Calculated properties

Cl-transfer step from adsorbed SiCl<sub>3</sub> to the Ru(0001) surface, SiCl<sub>3</sub>* → SiCl<sub>2</sub>* + Cl* by optB88-vdW//rev-vdW-DF2 (remark: not checked against measurements) → reaction energy (each species adsorbed separately) -0.78 eV
zirconium-doped tetragonal HfO<sub>2</sub> (P42/nmc) at 25% cation substitution, dopants stacked in consecutive adjacent cation planes normal to the polar structure's c axis, stress-free, Hf24Zr8O64 cell by r²SCAN+rVV10 → mean Born effective charge of Zr 5.36 e, mean Born effective charge of Hf 5.30 e, mean Born effective charge of O -2.66 e
clean (110) surface of molybdenum in comparison with amorphous HfO<sub>2</sub> bearing 6.7 OH per square nanometer, initial uptake of MoO2Cl2 after the inhibitor pyridine (100 Pa; a full layer wherever it stays), precursor at 10 Pa by transition-state theory on r²SCAN+rVV10 (no better than guessing on published processes) (remark: this method missed its lab check on sticking probabilities; first steps on ideal surfaces, not a film's selectivity; one patch of a glass that a learned potential made; this approach missed its lab check on selectivity; uptake on Mo(110) is rough) → log10 of the uptake rate on Mo(110) over that on HfO2 (250 °C) 0.0, log10 of the uptake rate on Mo(110) over that on HfO2 (400 °C) -0.1, log10 of the uptake rate on Mo(110) over that on HfO2 (550 °C) -0.4
oxygen atom adsorbed on the clean (110) facet of GaP, coverage 0.80 per nm² by ωB97M-V//r²SCAN+rVV10 (remark: the same calculation in r2SCAN+rVV10 missed its lab check; a bond of the surface opens) → adsorption energy (negative if bound) -4.66 eV, adsorption energy (against half a free O2 molecule) -1.98 eV
amorphous phase of In-Ga-Zn-O with 2:2:1 cation stoichiometry, Ga atom (bonded to 4 O; 3.72 Å from the defect) at interstitial H (charge -1; as H on metal; nearest metals In at 1.8 Å, In at 2.1 Å, Ga at 3.3 Å, Zn at 3.4 Å and In at 3.6 Å) by LAK on r²SCAN geometries (remark: such values missed their lab check; a learned potential made the glass; usually not the lowest form at this charge) → quadrupole coupling C_Q of ⁷¹Ga -13.4 MHz
gas-phase dissociation BH(NEt2) → B(NEt2) + H by CCSD(T)//ωB97X-D3(BJ) (remark: not checked against measurements) → bond dissociation energy at 0 K 2.90 eV
amorphous phase of In-Ga-Zn-O with 4:2:3 cation stoichiometry, O atom (bonded to 3 In; 3.73 Å from the defect) at interstitial H (charge +1; as a hydroxyl; nearest metals Ga at 2.4 Å, Zn at 2.5 Å, In at 2.5 Å, Zn at 2.7 Å and In at 2.7 Å) by LAK on r²SCAN geometries (remark: such values missed their lab check; a learned potential made the glass) → quadrupole coupling C_Q of ¹⁷O 5.37 MHz
the gas-phase reaction Al(OtBu)3 → Al(OH)(OtBu)2 + Me2C=CH2 by ωB97M-V//PBE0-D3(BJ) (remark: not checked against measurements) → activation enthalpy at 298 K (one step) 249.2 kJ/mol, Gibbs energy of activation at 298 K and 1 bar (one step) 244 kJ/mol, Gibbs energy of activation at 500 K and 1 bar (one step) 241 kJ/mol, Gibbs energy of activation at 700 K and 1 bar (one step) 237 kJ/mol
gaseous BMe(NMe2)⁺, singlet, cation of: (dimethylamido)(methyl)boron by ωB97X-D3(BJ) → B-C distance (center to ligand) 1.503 Å, B-N distance 1.318 Å, C-B-N angle 179 degrees
aqueous cleavage of the Sn-O bond of Sn(CH3)(OH)2-OSn(OH)2CH3 (a cluster model of a tin-oxo resist) by H2PO4⁻, 3 further explicit waters, etchant at 1 mol/L, a path on which the metal first binds the new group by r²SCAN-D4/SMD//B3LYP-D4 (remark: this method missed its lab check; the change with temperature is unreliable; the metal has fewer neighbors than in many solids, so may react far more easily than its film; the metal may hold too few waters; ωB97M-V's barriers on metals are below measured ones; forms with a further bridge, which can be much lower, were left out) → log10 of the Eyring rate per bond in s⁻¹ (80 °C, 1 mol/L of etchant) 6.5, log10 of the Eyring rate per bond in s⁻¹ (160 °C, 1 mol/L of etchant) 7.7
amorphous InGaZnO<sub>4</sub> cooled from the melt at 270 K/ps, O atom (bonded to 1 In, 1 Ga and 1 Zn at 1.83 to 2.16 Å), defect-free, quenched sample 4 by HSE06 on r²SCAN geometries (remark: such values missed their lab check; a learned potential made the glass; the sign means little, as η is near 1) → quadrupole coupling C_Q of ¹⁷O -4.83 MHz
single interstitial La atom in a-Ta<sub>36</sub>Si<sub>14</sub>N<sub>50</sub>, relaxed from the largest voids, mean over sites by RPBE on r²SCAN geometries (remark: the same calculation in r2SCAN missed its lab check; a learned potential made the glass; other atoms move most in some hops; the glass settled further at some sites; single hops understate the barrier to diffusion) → barrier of the easiest single hop 3.06 eV, solution energy at the easiest hop's saddle (against bulk La) 1.85 eV
Pca2₁ HfO<sub>2</sub> with 6.25% La on cation sites, compensated by vacancies on 1.56% of O sites, (001) film at -3% biaxial strain, one quasi-random Hf30La2O63 cell, single domain, axis 1 the long one and 3 along the polarization as counted from fluorite by LDA (remark: not checked against measurements; functionals disagree widely) → piezoelectric constant d33,f of a clamped film (along its normal) -1.24 pm/V
electron-attachment-induced cleavage of vapor-phase MoO<sub>2</sub>Br<sub>2</sub> into neutral MoO<sub>2</sub>Br and the atomic bromine anion by r²SCAN-D4//ωB97X-D3(BJ) (remark: not checked against measurements) → thermochemical threshold energy at 0 K 0.46 eV
gaseous SeO2(OH)2, name: dihydroxodioxoselenium by r²SCAN-D4//ωB97X-D3(BJ) (remark: not checked against measurements) → vertical ionization energy 11.65 eV, adiabatic ionization energy 11.04 eV, vertical electron affinity 0.23 eV, adiabatic electron affinity 1.97 eV, anion vertical detachment energy 3.59 eV
amorphous phase of In-Ga-Zn-O with 5:1:6 cation stoichiometry, O atom (bonded to 2 In and 1 Zn; 1.93 Å from the defect) at interstitial H (charge -1; as a hydroxyl; nearest metals In at 2.6 Å, In at 2.7 Å, In at 2.7 Å, Zn at 2.8 Å and Ga at 2.9 Å) by r2SCAN (remark: not checked against measurements; a learned potential made the glass; metals trap two of the electrons, and in HSE06 such forms are almost never as stable as charge +1; includes a lasting rearrangement of the glass; without the cell's charged background, about 0.2 eV higher per unit of positive charge; with the core hole its sign may differ) → initial-state O 1s binding-energy shift (relative to its element's mean in the defect-free film) 0.00 eV, initial-state O 1s binding-energy shift (relative to the same atom without the defect) 0.35 eV
H-transfer step from adsorbed NH<sub>2</sub>NH to the Mo(321) surface, NH<sub>2</sub>NH* → NHNH* + H* by harmonic transition-state theory on r²SCAN+rVV10//rev-vdW-DF2 (remark: the same calculation in rev-vdW-DF2 missed its lab check on barriers) → log10 of the forward rate constant in s⁻¹ (200 °C) 6.5, log10 of the forward rate constant in s⁻¹ (300 °C) 7.7, log10 of the forward rate constant in s⁻¹ (400 °C) 8.6, log10 of the backward rate constant in s⁻¹ (300 °C, per site at unit coverages) -1.3
vapor-phase oxidative addition (OA) step PtCl₂(CO)₂ + H₂O → PtH(OH)Cl₂(CO)₂ by transition-state theory with Eckart tunneling on PBE0-D3(BJ)//ωB97X-D3(BJ) (remark: the same calculation in ωB97M-V missed its lab check on rates; may be far slower at low pressure) → log10 of the rate constant in cm³ molecule⁻¹ s⁻¹ (100 °C, high-pressure limit) -50.1, log10 of the rate constant in cm³ molecule⁻¹ s⁻¹ (200 °C, high-pressure limit) -42.4, log10 of the rate constant in cm³ molecule⁻¹ s⁻¹ (300 °C, high-pressure limit) -37.3, log10 of the rate constant in cm³ molecule⁻¹ s⁻¹ (400 °C, high-pressure limit) -33.7
periodic stack of TiO<sub>2</sub> and SnO<sub>2</sub> (100) layers sharing one rutile lattice, 3 and 1 cation planes in turn, stress-free, space group P2, the ideal rutile cell's axes by PBEsol on r²SCAN+rVV10 geometries (remark: this method missed its lab check) → optical permittivity along a 6.22, optical permittivity along b 6.39, optical permittivity along c 7.56
free-standing HfO<sub>2</sub> slab (parent phase: polar orthorhombic Pca21, orientation: (101), cation layers: 8), polar axis c, with 3 H2O taken up on each face per 36 Å² cell by LDA on r²SCAN+rVV10 geometries (remark: the same calculation in r2SCAN+rVV10 missed its lab check; includes the effect of the field from its faces' net charge; it may have no barrier to the lower form; only metastable) → energy change from the bare film (per H2O taken up, negative if favorable) -1.818 eV
gaseous B(SiH3)Cl2, name: dichloro(silyl)borane by ωB97M-V//ωB97X-D3(BJ) → Cl 3p share of the orbital emptied by vertical ionization 48 %, Si 3p share of the orbital emptied by vertical ionization 26 %, B 2p share of the orbital emptied by vertical ionization 8 %, H 1s share of the orbital emptied by vertical ionization 8 %, B 2s share of the orbital emptied by vertical ionization 5 %, share of the orbital emptied by vertical ionization that lies outside the free atoms' occupied shells 5 %
calcium–molybdenum neutral-atom pair in isolation, lowest electronic state found, relative to the separate atoms by scalar-relativistic MP2 (remark: not checked against measurements; less sure, as one determinant describes the pair poorly) → interaction energy (1.8 Å apart) 3.843 eV, interaction energy (2 Å apart) 2.567 eV, interaction energy (2.2 Å apart) 1.917 eV
gaseous Mo(C2H4)(CO)⁺, sextet, cation of: carbonyl(ethylene)molybdenum by ωB97X-D3(BJ) (remark: a ground state's spin is unsure) → shortest Mo-C distance (center to ligand) 2.219 Å, longest Mo-C distance (center to ligand) 2.506 Å, C-Mo-C2H4 angle 180 degrees
hydroxylated m-ZrO<sub>2</sub>(-111) surface (4.5 bridging OH/nm²), reaction [C6H5N]H* + Ru(EtCp)2 → [C6H5N]Ru(EtCp)* + EtCpH (Ru(EtCp)2 = bis(ethylcyclopentadienyl)ruthenium) at a full inhibitor layer of aniline (bound by aniline + OH* → C6H6N* + H2O; 2.3 per nm²), less one molecule per cell,, 1.33 nm² cell, gas at 10 Pa by transition-state theory on optB88-vdW//r²SCAN+rVV10 (remark: not checked against measurements; with estimated vibrations) → log10 of the net rate per site in s⁻¹, ignoring competing reactions (150 °C) -20.5, log10 of the net rate per site in s⁻¹, ignoring competing reactions (250 °C) -15.3, log10 of the net rate per site in s⁻¹, ignoring competing reactions (350 °C) -13.1
glassy Y<sub>2</sub>O<sub>3</sub>, reaction Y-O + HF → Y-F + H-O of one molecule with one Y-O bond, at one 2.21 Å bond picked as typical, with the attacked Y bonded to 6 O, and the leaving O to 4 Y at angles of 94°, 106° and 132° to the bond by PBE0-D3(BJ) on r²SCAN+rVV10 geometries (remark: the same calculation in r2SCAN+rVV10 missed its lab check on reaction energies; a learned potential made the glass; other bonds change too; the search is unsure in glasses with a metal; the molecule falls apart with no barrier; the attacked bond doesn't fully break) → reaction energy (from the free gas and the empty glass, negative if favourable) -1.00 eV
B-tantalum pentoxide, Sb substitutional on Ta (SbTa), with the pure elements as reservoirs by rev-vdW-DF2 with HSE06 band edges (remark: not checked against measurements) → formation energy with Fermi level in mid gap 5.67 eV, most stable charge with Fermi level in mid gap 0.00 e
gas-phase ion-pair formation e⁻ + MnMe(CO)2 → MnMe(CO)⁻ + CO⁺ + e⁻ by ωB97M-V//ωB97X-D3(BJ) (remark: not checked against measurements; spin-contaminated) → thermochemical threshold energy at 0 K 13.98 eV
gaseous MoH6, name: molybdenum hexahydride by ωB97M-V//ωB97X-D3(BJ) → change in the cation's energy on relaxing from the neutral's geometry (the cation is rearranged) -3.30 eV, change in the anion's energy on relaxing from the neutral's geometry -0.60 eV
bimolecular gas-phase exchange WCl<sub>6</sub> + Si<sub>2</sub>H<sub>6</sub> → WHCl<sub>5</sub> + SiH<sub>3</sub>SiH<sub>2</sub>Cl by CCSD(T)//ωB97X-D3(BJ) (remark: not checked against measurements) → reaction enthalpy at 298 K -6.8 kJ/mol
gaseous WF5(NH2)⁻, doublet, anion of: amidopentafluorotungsten by ωB97X-D3(BJ) → shortest W-F distance (center to ligand) 1.885 Å, longest W-F distance (center to ligand) 1.964 Å, W-N distance 1.960 Å, smallest F-W-F angle 85 degrees, largest F-W-F angle 177 degrees, smallest F-W-N angle 88 degrees
calcium–rubidium neutral-atom pair in isolation, lowest electronic state found, classical scattering by the repulsive part of the potential, by centre-of-mass energy by scalar-relativistic MP2 (remark: not checked against measurements) → momentum-transfer cross section (at 100 eV) 4.54 Å², momentum-transfer cross section (at 300 eV) 2.58 Å², momentum-transfer cross section (at 1000 eV) 1.24 Å²
gas-phase abstraction Ir(EtCp)(chd) + OH → Ir(cyclo[C(CH2CH2)CHCHCHCH])(chd) + H2O, chd: 1,3-cyclohexadiene by ωB97X-D3(BJ) → reaction entropy at 298 K and 1 bar 13.0 J/(mol K), zero-point contribution to the reaction enthalpy -6.1 kJ/mol